Simulation summary

A V_Cu center in stannite HgCu2SiTe4 [I-42m, no. 121] was studied in hybrid DFT (HSE06), where its transition level above valence band (0/-1) equals 0.02 eV and its transition level below conduction band (0/-1) equals 0.82 eV. The (Cl_Te–H_i) defect complex in sphalerite zinc telluride was studied in DFT (r2SCAN) (remark: the host may rearrange around Cl_Te–H_i(-2); at or just beyond a band edge in HSE06), where its transition level above valence band (0/-2) equals 1.88 eV. Within r2SCAN with HSE06 band edges, a Pd_i center in PdCdF6 [R-3, no. 148] (remark: further charges may be stable) is found to have a transition level above valence band (+2/+1) of 2.07 eV and a transition level below conduction band (+2/+1) of 2.01 eV. Cr on In's site in CdIn4As4Se [R3m] (site 3a at 0 0 0.4) was studied in r2SCAN+rVV10 with HSE06 band edges, where its transition level above valence band (+1/0) equals 0.23 eV and its transition level below conduction band (+1/0) equals 0.21 eV.